| Compound | Symmetry | System | experimental value | Method | Heat of formation [eV atom⁻¹] |
|---|---|---|---|---|---|
| wurtz-stannite Li₂CdSnS₄ | - | - | - | r²SCAN | -1.0 |
| stannous tungstate (SnWO₄) | P2₁/c | - | SnWO4 (phase not stated): formation enthalpy -1163 kJ/mol (298 K) | r²SCAN | -2.0 |
| Cs₄SnS₄ | P4̄3n | - | - | r2SCAN+rVV10 | -1.3 |
| La4Bi2O | I4/mmm | - | - | r2SCAN+rVV10 | -1.6 |
| Zn15GeF32 | Cmmm | no spin | - | r2SCAN+rVV10 | -2.6 |
| GeSi₂ | Cmcm | - | - | r²SCAN | 0.0 |
| Cs₃AlO₃ | C2/m | - | - | r²SCAN | -2.1 |
| quicklime (CaO) | - | - | formation enthalpy -151.7 kcal/mol (rock salt) | r2SCAN+rVV10 | -3.3 |
| CuAlTeS | Pmc2₁ | - | - | r²SCAN | -0.6 |
| FeRuIrGe | F4̄3m | - | - | r²SCAN | -0.2 |
| ZnBeTe₂ | I4̄2d | - | - | r2SCAN+rVV10 | -0.5 |
| distrontium germanide (Sr₂Ge) | P6̄2m | - | - | r2SCAN-L | -0.6 |